Co₂FeO₆Os (space group R3, no. 146) was studied in r2SCAN+U, where its maximum atomic magnetic moment μ_max equals 3.86 μB and its magnetization equals 0.22 T.